First-principles data

crystal  symmetry  case  theory  result
AgFeS2  I-42d  -  r2SCAN  largest principal effective mass of holes 1.48 m_e; splitting between the top two valence bands at the VBM 0.12 eV; minimum energy separation to the next conduction band for states near the CBM 0.17 eV; minimum splitting between the top two valence bands near the VBM 0.01 eV
NH4I  P4/nmm  -  r²SCAN+rVV10  pressure coefficient of the mean refractive index 40.70 10⁻³ per GPa; max. stress optical coefficient (SOC) 5 per TPa; maximum acousto-optic figure of merit M_2 for longitudinal waves 26.99 10⁻¹⁵ s³/kg; largest Brillouin scattering figure of merit n⁷p²/ρv 354.5 10⁻⁹ m² s/kg
WSF4  I4mm  -  r²SCAN+rVV10  ΔH_f -2.31 eV per atom
ZrHg7  Fm-3m  -  r2SCAN  magnetic moment 0.24 μB per atom
Sc2SnC  P6_3/mmc  -  r²SCAN+rVV10  ΔH_f -0.82 eV per atom
Mg2RuH4  Cmcm  temperature: 600, bands: hse06, doping: 20  Boltzmann transport at a constant relaxation time (r²SCAN's bands fitted to HSE06's, with spin-orbit coupling)  n-type Seebeck coefficient S (CRTA, n = 10²⁰ cm⁻³, T = 600 K) -237 μV/K; inertial (conductivity) effective mass at 600 K with 10²⁰ electrons/cm³ 0.85 m_e; N_v*K* for electrons (n = 10²⁰ cm⁻³, T = 600 K) 2.1; maximum n-type power factor at 600 K (τ = 10 fs) 23.7 μW/(cm K²); n-type PF_max (best axis, 600 K, τ = 10 fs) 28.8 μW/(cm K²); n-type power factor anisotropy at 600 K (best-axis peak over worst-axis value at the same doping) 1.4
ZnAl2  P-3m1  -  PBEsol with the coupling to phonons  electronic heat capacity coefficient γ_el 3.77 mJ/(mol K²)
C54 titanium disilicide  -  -  r2SCAN  transport spin polarisation P_t (negative for minority spin) 0.0 %